Calculated properties

MnP-type chromium monophosphide, -4.5% biaxial strain in (100), no Poisson relaxation
functional: PET-OMat-S (machine-learned potential)
energy relative to the unstrained cell: 69.48 meV/atom
mean in-plane stress, positive in tension: -23.43 GPa